DFT results

Q: What does hybrid DFT (HSE06) give for NaK$_{2}$SbO$_{4}$ (space group I$\bar{4}$)?
A: The calculated band gap is 4.47 eV.

Task: estimate the DFT (r2SCAN) result for Au$_{12}$Mo$_{2}$Cr (space group I4/m).
Answer: volume per atom 17.2 Å³/atom

Task: estimate the rev-vdW-DF2 result for the (100) face of PdLaGe$_{2}$Si (space group I4mm) (8.9 Å thick film) (remark: doubtful: it includes the strain energy of another functional's geometry).
Answer: E$_{surf}$ 1.05 J m⁻²

Q: What does HSE12 give for Zr substituting for vanadium (Zr$_\text{V}$) (next to 3 Ge and 7 Si) in ordered VMoGe$_{1.5}$Si$_{2.5}$ (space group Amm2) (1-in-6 replacement)?
A: The density of states N(E) averaged over approximately E$_{F}$ ± 0.4 eV is 0.237 states/eV per atom.

Q: What does DFT-PBEsol give for the (100) face of TaHfSi (space group P4/nmm) (11.3 Å thick film)?
A: The density of states N(E) averaged over approximately E$_{F}$ ± 0.2 eV is 0.720 states/eV per atom.

Q: What does hybrid DFT (HSE06) give for N substituting for O (site 6 of 8) in Ga3AlSiO8 (space group Cm) (1 in 16)?
A: The cell parameter a is 12.28 Å, the length of lattice vector b is 2.908 Å, the unit cell dimension c is 9.283 Å, the mean distance between the dopant and its 4 nearest neighbours is 2.044 Å and the per-atom volume change ΔV/V$_{0}$ is 1.145 %.

Q: What does SevenNet-0 (machine-learned potential) give for the (100) face of CuNpPO (space group P4/nmm) (7.4 Å thick film)?
A: The E$_{surf}$ is 1.08 J m⁻².

Task: estimate the HSE12s+SOC result for ordered Ga$_{0.2}$Al$_{0.8}$P$_{0.2}$As$_{0.8}$ (space group Imm2) (remark: doubtful).
Answer: CBM effective mass 0.32 mₑ

Task: estimate the r2SCAN+rVV10 result for the (110) face of Ir$_{4}$Mg (space group I4/m) (8.6 Å thick film).
Answer: density of states N(E) averaged over approximately E$_{F}$ ± 0.2 eV 0.876 states/eV per atom

Q: What does MACE-MPA-0 (machine-learned potential) give for a neutral O vacancy defect (VO) in Cd$_{2}$OTe (space group I$\bar{4}$2d) (32 atoms per supercell, pure elements as reference)?
A: The energy of formation is 3.05 eV.

Task: estimate the PBEsol+D3(BJ) result for P substituting for O in HgO (space group P3221) (1 in 12).
Answer: total spin magnetic moment of the cell 1 μB and largest on-site spin moment 0.242 μB

Task: estimate the DFT-PBEsol result for Ru substituting for Co (RuCo) in Ni$_{4}$Pt$_{5}$Co$_{4}$ (space group P$\bar{1}$) (1-in-8 replacement).
Answer: cell parameter a 3.662 Å, length of lattice vector b 6.902 Å, unit cell dimension c 6.927 Å, mean distance between the dopant and its 12 nearest neighbours 2.619 Å and per-atom volume change ΔV/V$_{0}$ 0.956 %

Q: What does DFT (LDA) give for Si substituting for Ge (SiGe) (site 2 of 2) in ordered Cd$_{0.5}$Zn$_{0.5}$GeAs$_{2}$ (space group I$\bar{4}$) (1-in-8 replacement) (remark: doubtful: it includes the strain energy of another functional's geometry)?
A: The substitutional energy is -0.18 eV.

Q: What does DFT-PBEsol give for Ba6Sn3Al2In (space group Cm)?
A: The volume per atom is 42.5 Å³/atom.

Q: What does PET-MAD-S 1.6 (machine-learned potential) give for InGaAlB2Sb5 (space group Cm)?
A: The bulk modulus B$_{0}$ is 63 GPa.

Q: What does EAM (force field) give for Pt$_{2}$CoW (space group Cmcm)?
A: The volume per atom is 14.6 Å³/atom.